clean Mo(110), reaction MoF6 → MoF4* + F* + F* at a full inhibitor layer of pyridine (bound by pyridine → C5H4N* + ½ H2; 4.6 per nm²), less one molecule per cell,, in-plane cell area 1.54 nm²; r²SCAN+rVV10 (remark: not checked against measurements; an unconfirmed saddle; the inhibitors move aside, over an unknown barrier); apparent activation energy relative to the separated reactants: -3.14 eV
a-SiO2 with a surface OH coverage of 4.1 per nm², reaction Mo(MeCp)(CO)2(NO) → Mo(MeCp)(CO)(NO)* + CO (Mo(MeCp)(CO)2(NO) = dicarbonyl(methylcyclopentadienyl)(nitrosyl)molybdenum) at a full inhibitor layer of acetic acid (bound by AcOH + OH* → C2H3O2* + H2O; 3.4 per nm²), less one molecule per cell,, cell footprint 1.45 nm², gas pressure set to 10 Pa; transition-state theory on ωB97M-V//r²SCAN+rVV10 (remark: not checked against measurements; an unconfirmed saddle; one patch of a glass that a learned potential made; the slab has a lower form; with estimated vibrations); log10 of the site-normalized net reaction rate in s⁻¹ at 150 °C, with competing channels neglected: -12.9; log10 of the site-normalized net reaction rate in s⁻¹ at 250 °C, with competing channels neglected: -10.8; log10 of the site-normalized net reaction rate in s⁻¹ at 350 °C, with competing channels neglected: -9.4
clean Ru(0001), tris(acetylacetonato)ruthenium adsorbed on a full inhibitor layer of aniline (bound by aniline → C6H6N* + ½ H2; 1.9 per nm²), cell footprint 1.57 nm², gas pressure set to 10 Pa; transition-state theory on r²SCAN+rVV10 (remark: not checked against measurements; it binds more strongly between the inhibitors; rates may be too high at low temperature; with estimated vibrations); log10 θeq of the intact molecule at 250 °C, neglecting reactions: -6.4
clean Cu(111), reaction C4H7O2* + H2 → nPrCOOH + H* at a full inhibitor layer of butanoic acid (bound by nPrCOOH → C4H7O2* + ½ H2; 6.1 per nm²), in-plane cell area 1.48 nm²; r²SCAN+rVV10 (remark: this method missed its lab check on layers' densities and losses); energy barrier with respect to the adsorbed state: 0.72 eV; apparent activation energy relative to the separated reactants: 0.61 eV; energy change of reaction from isolated reactants to adsorbed products: -0.09 eV; overall reaction energy, separated reactants to separated products: 0.55 eV; E_des of the gaseous product: 0.65 eV